Computed values

DFT-r2SCAN run on C on Si's site near the interface of nitrided SiO2 on 4H-SiC(11-20), 2.3 Å into the 4H-SiC from interface 2, at a site bonded to 3 C + 1 N (remark: one site in one model; one charge is only metastable; the same calculation in HSE06 missed its lab check) finished: transition level above valence band of 4H-SiC (+1/0) = -0.53 eV, transition level above valence band of 4H-SiC (0/-1) = 2.68 eV, transition level above valence band of 4H-SiC (-1/-2) = 2.98 eV